Simulation summary

| compound | symmetry | method | compression modulus [GPa] | measured |
|---|---|---|---|---|
| Sc2Al4C3O3 | P-6m2 | r2SCAN+rVV10 | 191 | - |
| trigonal LiNa2Cl2 | P-3m1, No. 164 | r2SCAN+rVV10 | 20 | - |
| cubic trimagnesium diarsenide | Ia-3, No. 206 | r2SCAN+rVV10 | 56 | - |
| orthorhombic HfTb3S6 | Pnnm, No. 58 | r2SCAN+rVV10 | 94 | - |
| tetragonal Cu4GeO4 | I41/a, No. 88 | r2SCAN+U | 43 | - |
| tetragonal SnInCu2Sr | P4/nmm, No. 129 | r²SCAN | 62 | - |
| hexagonal Hf2TeSe | P-6m2, No. 187 | r2SCAN+rVV10 | 125 | - |
| Co3Mn7O11 | P21 | r2SCAN+U | 121 | - |
| triclinic Mo7WHf8Li16O48 | P1, No. 1 | r2SCAN+U | 81 | - |
| rhombohedral BiNaSe2 | R-3m, No. 166 | r2SCAN+rVV10 | 41 | - |
| Ca2AsF3 | P2221 | r²SCAN | 66 | - |
| trigonal ZnMgSrP2 | P3m1, No. 156 | r2SCAN+rVV10 | 65 | - |
| rhombohedral Be2PF | R-3m, No. 166 | r2SCAN+rVV10 | 94 | - |
| orthorhombic Al4BCP | Imma, No. 74 | r²SCAN | 126 | - |
| Ca3YTe4 | P4/mmm | r²SCAN | 46 | - |
| cubic Sc4N3 | Pm-3m, No. 221 | r²SCAN | 174 | - |
| orthorhombic PdMn2O6 | Pnnm, No. 58 | r2SCAN+U | 223 | - |
| SiC3 | Pnnm | r2SCAN+rVV10 | 229 | - |
| rhombohedral MgHBr | R-3m, No. 166 | r2SCAN+rVV10 | 23 | - |
| monoclinic Cu2LaO4 | C2/m, No. 12 | r2SCAN+U | 83 | - |
| cubic AuPtMg2 | Fm-3m, No. 225 | r2SCAN+rVV10 | 117 | - |
| rhombohedral tin(IV) sulfide | R-3m, No. 166 | r2SCAN+rVV10 | 36 | SnS2 (berndtite, P-3m1): bulk modulus = 29 GPa (single crystal, linear P-V fit to 5 GPa, static compression) |
| orthorhombic Al2KRbO4 | Pbca, No. 61 | r²SCAN | 74 | - |
| YInS2 | R-3m | r2SCAN+rVV10 | 49 | - |